DFT results

| crystal | symmetry | functional | result |
|---|---|---|---|
| α-aluminium arsenate | - | hybrid DFT (HSE06) | computed direct gap E_g^dir 6.34 eV; computed band gap in the presence of spin-orbit coupling 6.28 eV |
| BaCa2MgCd5AsP5 | Cm | hybrid DFT (HSE06) | computed direct gap E_g^dir 1.54 eV; computed band gap in the presence of spin-orbit coupling 1.50 eV |
| CdZn2P2 | P-3m1 | hybrid DFT (HSE06) | computed direct gap E_g^dir 1.60 eV |
| SbS2 | P21/c | hybrid DFT (HSE06) | computed direct gap E_g^dir 1.45 eV |
| CdZnTeS | Pmm2 | hybrid DFT (HSE06) | computed direct gap E_g^dir 1.39 eV; ρ 5.18 g/cc; E_hull (compound itself excluded from the hull) 108 meV/atom |
| Tl2InAlTe4 | P4/nbm | hybrid DFT (HSE06) | computed direct gap E_g^dir 1.07 eV |
| Mg2Mn2Al4Mo3O16 | P63mc | hybrid DFT (HSE06) | computed direct gap E_g^dir 2.00 eV; computed band gap in the presence of spin-orbit coupling 1.95 eV; ρ 4.81 g/cc; E_hull (compound itself excluded from the hull) 49 meV/atom |
| PdBr2 | Pnma | hybrid DFT (HSE06) | computed direct gap E_g^dir 2.29 eV |